Simulation summary

[HSE06] 4H-SiC, chlorine-on-carbon substitution complexed with a gallium-on-silicon substitution (ClC–GaSi), 4H polytype, charge +1, spin 1/2, on the hexagonal site of C and the hexagonal site of Si, about Cs symmetry, nucleus: Si with 3 C at 1.83 Å, 1 Cl at 2.47 Å and 3 Si at 2.62 to 2.63 Å, with the most spin: net spin on the atom (in its Voronoi cell) = 0.317 electrons, net s spin on the atom (in its PAW sphere) = 0.015 electrons, net p spin on the atom (in its PAW sphere) = 0.135 electrons, net d spin on the atom (in its PAW sphere) = 0.014 electrons
[PBEsol on HSE06 geometries] diamond cubic Si, bismuth at a substitutional site complexed with sulfur at a substitutional site (BiSi–SSi), charge 0, spin 1/2, about Cs symmetry, nucleus: Si with 1 S at 2.30 Å and 3 Si at 2.33 to 2.36 Å, 4.0 Å from the atom with the most spin (remark: probably depends on the cell's size): net spin on the atom (in its Voronoi cell) = 0.064 electrons
[r2SCAN on HSE06 geometries] o-HfO2 (space group No. 29), tungsten-on-hafnium substitution (WHf), charge -1, spin 3/2, about C1 symmetry, nucleus: Hf with 7 O at 2.05 to 2.27 Å, 3.4 Å from the atom with the most spin (remark: the electron may be partly the host's own): net spin on the atom (in its Voronoi cell) = 0.013 electrons
[DD-PBE0 on HSE06 geometries] HfZrO4 (space group Pc), Ga on Hf's site next to Ga on Hf's site, polar orthorhombic phase, Hf and Zr in alternate (001) planes, charge -1, spin 1/2, about C1 symmetry, nucleus: Zr with 7 O at 2.03 to 2.29 Å, 2.19 Å from the atom with the most spin (remark: this charge is never the stable one): net spin on the atom (in its Voronoi cell) = -0.008 electrons